Formula  Space group  Theory  ω_p (E ∥ a) [eV]  Plasma energy along the c axis [eV]
rhombohedral Al7Ag2Ca3  No. 166  r2SCAN  5.2  3.6
YNiAl  P-62m  r2SCAN  3.4  5.2